Cs<sub>2</sub>VF<sub>4</sub> in I4/mmm, oxygen substitutional on fluorine (O<sub>F</sub>) (next to 1 V), 1/20 substitution by r2SCAN+rVV10 (remark: not the ground state; doubtful: the run may have ended in a false, metastable or unconverged electronic or spin state) -> substitution energy 1.71 eV
D03 Cu<sub>3</sub>Al, germanium substitutional on aluminum (GeAl), 1/8 substitution by r2SCAN+SOC (remark: doubtful) -> substitution energy 1.01 eV
Hf<sub>5</sub>Ti<sub>2</sub>C<sub>7</sub> in C2/m, nitrogen substitutional on carbon (NC) (site 2 of 4), 1/21 substitution by r2SCAN+SOC (remark: doubtful: it includes the strain energy of another functional's geometry) -> substitution energy -2.23 eV
Y<sub>2</sub>PdAs<sub>2</sub> in P6<sub>3</sub>mc, nickel substitutional on palladium (NiPd), 1/8 substitution by DFT (PBEsol) -> substitution energy 0.31 eV